First-principles data

Crystal	Space group	System	Theory	Remark	Result
trigonal NaCu4S4	P-3m1, No. 164	-	PET-OMat-S (machine-learned potential)	-	volume 17 Å^3/atom
hexagonal CsMo3S3	P63/m, No. 176	(10-10) surface, slab thickness = 8.0 Å	LDA	doubtful: it includes the strain energy of another functional's geometry	surface energy σ 0.2 J/m²
tetragonal Zr2Si	I4/mcm, No. 140	La dopant on a Zr site (LaZr), site fraction 1/16	PET-OMat-S (machine-learned potential)	-	energy of substitution 1.6 eV
monoclinic TiGeTe6	C2/m, No. 12	-	rVV10	-	volume 31 Å^3/atom
tetragonal BaRh2Zn2	I4/mmm, No. 139	Cs dopant on a Ba site (CsBa), site fraction 1/5	r2SCAN+SOC	-	density of states within about 0.4 eV of the Fermi energy 0.522 states/eV per atom
Sr3CaAl8	Cm	neutral Al vacancy (site 1 of 4), 36-atom cell	r2SCAN+SOC	-	density of states within about 0.4 eV of the Fermi energy 0.469 states/eV per atom
tetragonal FePtPdNi5	P4/mmm, No. 123	Mn dopant on a Ni site (MnNi) (next to 4 Fe and 8 Ni), site fraction 1/20	r2SCAN	-	energy of substitution -0.4 eV
La3Pt3P2	-	(001) film, ~8 Å thick, indexed on the ordered crystal's axes, outermost Pt replaced by Au	HSE06	-	theoretical band gap 0.0 eV
tetragonal Mg2TiIr5B2	P4/mbm, No. 127	Ta dopant on a Ti site (TaTi), site fraction 1/4	optB88-vdW	-	density of states within about 0.4 eV of the Fermi energy 0.210 states/eV per atom
orthorhombic Y4PtCu3	Pmm2, No. 25	-	PBEsol	-	volume 21 Å^3/atom
tetragonal YCuBi2	P4/nmm, No. 129	(100) surface, slab thickness = 9.0 Å	PET-MAD-S 1.6 (machine-learned potential)	-	surface energy σ 0.7 J/m²
monoclinic RbSbO2	C2/c, No. 15	(001) surface, slab thickness = 4.7 Å	r2SCAN+D3(BJ)-ATM	-	IP 4.5 eV
rhombohedral MgLaPd2	R-3m, No. 166	neutral La-site vacancy (VLa), 64-site supercell, all Δμ = 0 relative to the elemental phases	PBEsol	doubtful	E_f 3.8 eV
tetragonal BeH2	I-42d, No. 122	(110) surface, slab thickness = 8.3 Å	HSE06	-	IP 8.4 eV
Ba4Sr4Ca5	I4/m	(100) surface, 22.2 Å film	PBEsol	-	theoretical band gap 0.0 eV
orthorhombic BaMgAg	Pnma, No. 62	(001) surface, slab thickness = 4.5 Å	HSE06	-	E_vac − E_F 2.2 eV
monoclinic PtSe4	P21/c, No. 14	-	r2SCAN+D3(BJ)	-	volume 23 Å^3/atom
orthorhombic Zr3TiTa2Ge4	Amm2, No. 38	-	optB88-vdW	-	E_form -0.6 eV per atom
La2FeAlO6	C2/m	Mn substituting for Fe, 1 in 4	r2SCAN	not the ground state	total magnetization of the cell 19 μ_B; largest single-site spin moment (m_max) 4.039 μ_B
monoclinic Nb8ReN9	Cm, No. 8	pair arrangement: intermediate	r2SCAN	-	density of states within about 0.4 eV of the Fermi energy 0.245 states/eV per atom
monoclinic In6Ga2TeSe5S2	Cm, No. 8	-	rev-vdW-DF2	-	crystallographic density D_x 5.133 g/cm3; mean distance to the closest neighbouring atom 2.611 angstrom; lattice constant a 33.35 angstrom; unit cell dimension b 3.991 angstrom; c-axis lattice parameter 6.894 angstrom; lattice angle β of the conventional cell 94.06 deg
orthorhombic Cu4ZnAl3	Pmma, No. 51	neutral Zn on the Cu site (ZnCu) (site 2 of 2), 32-site supercell, all Δμ = 0 relative to the elemental phases	HSE06	doubtful: it includes the strain energy of another functional's geometry	E_f 0.9 eV
Ca2NiO4	Fd-3m	-	r2SCAN	-	K_0 122 GPa
monoclinic AcLaS4	Cm, No. 8	(010) surface, slab thickness = 12.9 Å	PBEsol	-	surface energy σ 0.6 J/m²
orthorhombic Ti2Ta2Zn	Fmmm, No. 69	(001) surface, slab thickness = 11.0 Å	r2SCAN+SOC	-	surface energy σ 2.4 J/m²
GaSi3C3N	Pm	neutral Ga vacancy, 32-atom cell	PBEsol+SOC	doubtful: the moment doesn't fit the electron count, so bands are partly filled on this k-mesh	total magnetization of the cell 2.53 μ_B; largest single-site spin moment (m_max) 0.344 μ_B; maximum magnitude of the site-projected orbital moment 0.000 μ_B
tetragonal Sc2Ti2Sn2N	I4/mmm, No. 139	(001) surface, slab thickness = 7.4 Å	PBEsol	-	E_vac − E_F 3.7 eV
tetragonal Y8Si5As	I-4, No. 82	neutral As on the Si site (AsSi) (site 1 of 2), 28-site supercell, all Δμ = 0 relative to the elemental phases	PET-MAD-S 1.6 (machine-learned potential)	-	E_f -1.7 eV
tetragonal Ag3Cu2	P4/nmm, No. 129	(101) surface, slab thickness = 8.4 Å	MACE-MPA-0 (machine-learned potential)	-	surface energy σ 1.0 J/m²
monoclinic Al5GaP2As4	C2, No. 5	-	HSE06	-	E_form -0.3 eV per atom
MgHg2ZnS4	R3m	Ga substituting for Zn, 1 in 4	PET-OMat-S (machine-learned potential)	-	energy of substitution 0.5 eV
TiSTe	P2/m	sheet, 1 layer	r2SCAN+D3(BJ)	-	density of states within about 0.2 eV of the Fermi energy 0.256 states/eV per atom